Simulation summary

Crystal; Symmetry; System; Functional; Result; experimental value
LaAgAs2; Imm2; -; r²SCAN+rVV10; "density 7.32 g cm⁻³; cohesion energy 4.34 eV atom⁻¹; DOS at the Fermi level 0.133 per eV per atom"; -
Cs2Cr2HCl5; Cc; -; r²SCAN+U+rVV10; density 3.50 g cm⁻³; -
MnBeB; #189; -; DFT-PBE; "density 5.43 g cm⁻³; cohesion energy 5.07 eV atom⁻¹; DOS at the Fermi level 0.15 per eV per atom"; -
CsLuSe2; P-6m2; -; r²SCAN+rVV10; "density 6.35 g cm⁻³; formation energy ΔE_cp relative to the most competing phases 33 meV/atom; cohesion energy 4.63 eV atom⁻¹"; -
MgRu5Sn4; R-3m; -; DFT-r2SCAN; "density 10.39 g cm⁻³; formation energy ΔE_cp relative to the most competing phases -1 meV/atom; cohesion energy 4.78 eV atom⁻¹; DOS at the Fermi level 0.27 per eV per atom"; -
RbGdTe4; P4/nbm; -; DFT-PBE; "density 5.66 g cm⁻³; formation energy ΔE_cp relative to the most competing phases -4 meV/atom; cohesion energy 3.31 eV atom⁻¹"; -
Fe3VS4; #9; -; r²SCAN+rVV10; "density 4.84 g cm⁻³; formation energy ΔE_cp relative to the most competing phases 40 meV/atom; cohesion energy 4.70 eV atom⁻¹"; -
Rb2UHfSe6; #225; without spin polarization; r²SCAN+rVV10; "density 5.94 g cm⁻³; cohesion energy 4.41 eV atom⁻¹"; -
LiMnTiBr6; #5; -; r²SCAN+U+rVV10; "density 4.14 g cm⁻³; formation energy ΔE_cp relative to the most competing phases -3 meV/atom"; -
CO2; #64; -; r²SCAN+rVV10; "density 1.81 g cm⁻³; formation energy ΔE_cp relative to the most competing phases 9 meV/atom; cohesion energy 5.84 eV atom⁻¹"; CO2 (solid, Pa-3): density 1522 kg/m³ (213 K)
TlSbO3; #148; -; rev-vdW-DF2; "density 6.87 g cm⁻³; formation energy ΔE_cp relative to the most competing phases -87 meV/atom"; -
BaAu2O4; #88; -; DFT-r2SCAN; "density 9.19 g cm⁻³; formation energy ΔE_cp relative to the most competing phases -230 meV/atom; cohesion energy 4.11 eV atom⁻¹"; -